Calculated properties

Na2CoO2 [C2/c] by PBE+U -> cell volume per atom 13.1 Å³ per atom
CaCu5-type lanthanum pentanickel, +1.6% biaxial strain in the (0001) plane by DFT (PBE) -> density of states N(E) averaged over approximately EF ± 0.2 eV 1.020 states/eV per atom, degree of spin polarisation around EF -26.11 %, maximum local spin moment 0.310 μB
Cu [Fm-3m] by revPBE -> density of states N(E) averaged over approximately EF ± 0.2 eV 0.309 states/eV per atom, average Fermi velocity 10.84 10⁵ m/s, G_VRH 47.54 GPa, isotropic Young's modulus in the Voigt–Reuss–Hill (VRH) scheme 126.8 GPa, elastic stiffness constant C11 159.8 GPa, elastic stiffness constant C12 110.3 GPa [measured: shear modulus 44.1 GPa (291 K), Young's modulus 123 GPa (fcc), C11 168.3 GPa (fcc), C12 122.1 GPa (single crystal, 298 K)]
potassium indium titanium oxide (KInTi2O6) [P4/mmm, #123], at 5 GPa by DFT (PBEsol) (remark: doubtful) -> reciprocal of the direction-averaged inverse hole effective mass 1.652 m0